Calculated properties

Crystal, Symmetry, Theory, Computed energy band gap [eV]
Fe3Ir, P4/mmm, BEEF-vdW, 0.0